r²SCAN+rVV10 run on rs-GaN with 16.7 cation% Be and 16.7 cation% Hf, no applied stress, one SQS realization with cell contents Ga32Be8Hf8N48 finished: mean Bader charge of Ga = 1.72 e, mean Bader charge of Hf = 2.44 e, mean Bader charge of Be = 1.73 e, mean Bader charge of N = -1.84 e
r²SCAN+rVV10 run on Be and Zr co-doped wurtzite GaN (25% and 25% of cation sites, respectively), no applied stress, one SQS realization with cell contents Ga24Be12Zr12N48 finished: mean Bader charge of Ga = 1.63 e, mean Bader charge of Be = 1.73 e, mean Bader charge of Zr = 2.31 e, mean Bader charge of N = -1.82 e
r²SCAN+rVV10 run on zinc blende GaN with Sr on 4.17% of the cation sites and Zr on 4.17% of the cation sites, stress-free, one quasi-random Ga44Sr2Zr2N48 cell finished: mean Bader charge of Ga = 1.64 e, mean Bader charge of Zr = 2.29 e, mean Bader charge of Sr = 1.41 e, mean Bader charge of N = -1.66 e
r²SCAN+rVV10 run on layered hexagonal GaN co-doped with 16.7 cat% Mg and 16.7 cat% Ti, held flat, +2% biaxial strain relative to the wurtzite phase's (0001) plane, one Ga32Mg8Ti8N48 SQS cell finished: mean Bader charge of Ga = 1.70 e, mean Bader charge of Mg = 1.71 e, mean Bader charge of Ti = 2.05 e, mean Bader charge of N = -1.76 e